DFT results

formula, space group, case, theory, remark, formation energy [eV]
Ga₃Al₃PAs₅, P1, "neutral phosphorus antisite on the aluminum site (site 2 of 3), 24-atom cell, from the pure elements", HSE06 hybrid DFT, doubtful: it includes the strain energy of another functional's geometry, 3.22
CoNi₃Cu₄, P4mm, "neutral cobalt vacancy defect, 32-atom cell, from the pure elements", r2SCAN+rVV10, doubtful: it includes the strain energy of another functional's geometry, 1.53
ordered Hg₀.₅Zn₀.₅Se, Pmn2₁, "neutral selenium self-interstitial, 32-atom cell, from the pure elements", DFT-LDA, doubtful: it includes the strain energy of another functional's geometry, 1.22
TiNiSi-type MnNiGe, -, "neutral germanium antisite on the manganese site, 24-atom cell, from the pure elements", r2SCAN meta-GGA, -, 2.36
Mg₃Pd₁₂Al, P4/mmm, "neutral palladium vacancy defect (site 4 of 5), 32-atom cell, from the pure elements", r2SCAN+SOC, doubtful: it includes the strain energy of another functional's geometry, 1.22
Ta₂Pd₉Zn, P4/mmm, "neutral zinc antisite on the palladium site (site 2 of 4), 24-atom cell, from the pure elements", BEEF-vdW, doubtful: it includes the strain energy of another functional's geometry, 1.28
Ni₃InSnS₂, R3̄m, "neutral tin antisite on the indium site, 28-atom cell, from the pure elements", DFT-LDA, doubtful: it includes the strain energy of another functional's geometry, 0.17
NbPt₁₂Al₃, P4/mmm, "neutral platinum vacancy defect (site 1 of 5), 32-atom cell, from the pure elements", r2SCAN-L, doubtful: it includes the strain energy of another functional's geometry, 1.48
ordered In₀.₅Al₀.₅As₀.₂₅Sb₀.₇₅, Pm, "neutral antimony vacancy defect (site 2 of 3), 32-atom cell, from the pure elements", r2SCAN+rVV10, doubtful, 2.29
In₂AlP₃, Pm, "neutral phosphorus antisite on the aluminum site (site 2 of 2), 24-atom cell, from the pure elements", r2SCAN meta-GGA, -, 3.35
Hf6FeGe2, P31m, "neutral Hf interstitial, 27-atom cell, from the pure elements", r2SCAN+SOC, doubtful: it includes the strain energy of another functional's geometry, 3.50
PtS₂, Fd3̄m, "neutral platinum vacancy defect, 24-atom cell, S-rich", PET-OMat-S (machine-learned potential), "doubtful: the cell, or its vacuum, may be too small for this result", 2.68